DFT results

Compound  Space group  Case  Theory  Electron effective mass [m_e]  experimental value
Cl1 F1 Na1  I4/mmm, #139  -  LDA  0.87  -
BiSeI  P21/m  -  r2SCAN+D3(BJ)  0.25  -
As3 Ga2 In3 P2  Cm, #8  -  EV93  0.06  -
monoclinic arsenic tritelluride  -  -  rev-vdW-DF2  0.17  electron mass 0.36 m_e (300 K)
Au1 Bi2 Cs3 K2  R-3m, #166  under +5.4% shear between [0001] and [11-20]  r2SCAN  0.18  -
Hf1 Re2 S3 Se2 Te1  Cm, #8  -  rev-vdW-DF2  1.34  -
Ge4H8N2S2  C2/c  -  LDA  0.60  -
YLuH2O2S2  Pm  +2.4% biaxial strain in the (001) plane  r2SCAN  1.37  -